Calculated properties

harmonic transition-state theory on r²SCAN+rVV10//rev-vdW-DF2 predicts that dissociation of adsorbed CH<sub>2</sub>N into CH<sub>2</sub>* and N* on Al-terminated RuAl(100) (remark: the same calculation in rev-vdW-DF2 missed its lab check on barriers) has a decadic logarithm of the forward rate coefficient in s⁻¹ at 200 °C of -6.2, a decadic logarithm of the forward rate coefficient in s⁻¹ at 300 °C of -2.9, a decadic logarithm of the forward rate coefficient in s⁻¹ at 400 °C of -0.6 and a log10 of the reverse rate coefficient in s⁻¹ per surface site at 300 °C, for unit coverages of the reacting species of -0.7.
harmonic transition-state theory on rev-vdW-DF2 predicts that the reaction Pt(acac)* → Pt* + acac* on Si-terminated PtSi(011) (axes b < a < c) (acac: acetylacetonate) (remark: this method missed its lab check on barriers) has a decadic logarithm of the forward rate coefficient in s⁻¹ at 200 °C of 7.5, a decadic logarithm of the forward rate coefficient in s⁻¹ at 300 °C of 8.5, a decadic logarithm of the forward rate coefficient in s⁻¹ at 400 °C of 9.2 and a log10 of the reverse rate coefficient in s⁻¹ per surface site at 300 °C, for unit coverages of the reacting species of 10.9.
harmonic transition-state theory on optB88-vdW//rev-vdW-DF2 predicts that the reaction Al(N(CH3)2)(CH3)2* → Al(CH3)2* + N(CH3)2* on Al-terminated Al3Ta(110) (remark: the same calculation in rev-vdW-DF2 missed its lab check on barriers) has a decadic logarithm of the forward rate coefficient in s⁻¹ at 200 °C of 4.5, a decadic logarithm of the forward rate coefficient in s⁻¹ at 300 °C of 6.1, a decadic logarithm of the forward rate coefficient in s⁻¹ at 400 °C of 7.2, a log10 of the reverse rate coefficient in s⁻¹ per surface site at 300 °C, for unit coverages of the reacting species of 8.0 and a base-10 logarithm of the reactive sticking coefficient at 300 °C of 0.0.
harmonic transition-state theory on r²SCAN+rVV10//rev-vdW-DF2 gives CH* → C* + H* on O-precovered Mo(110) (10.7 O atoms/nm²) (supercell area of 1.12 nm²) (remark: the same calculation in rev-vdW-DF2 missed its lab check on clean surfaces' barriers; the layer has a lower arrangement that the search missed; the layer rearranges into a higher form than its reference, and a lower one may exist) a decadic logarithm of the forward rate coefficient in s⁻¹ at 200 °C of 3.4, a decadic logarithm of the forward rate coefficient in s⁻¹ at 300 °C of 5.1 and a decadic logarithm of the forward rate coefficient in s⁻¹ at 400 °C of 6.3.